First-principles data

[r²SCAN] La₅Ni [Cmcm]: magnetic moment = 0.00 μB per atom
[r²SCAN+U] Cu₂CoF₆ [P-1]: magnetic moment = 0.00 μB per atom
[r²SCAN] RbFeCoAs₂ [I-4m2]: magnetic moment = 0.00 μB per atom
[r²SCAN] Sc₆RhAl₃ [P2₁/m]: magnetic moment = 0.00 μB per atom
[r²SCAN+U] Ni₂Se₃O₈ [C2/c]: magnetic moment = 0.00 μB per atom
[r²SCAN] Pd₃Pt₃Au₂ [C2/m]: magnetic moment = 0.07 μB per atom
[r²SCAN] Ca₂YOsO₆ [P2₁/c]: magnetic moment = 0.00 μB per atom
[r²SCAN] CaLa4Zn [P4/mmm]: magnetic moment = 0.00 μB per atom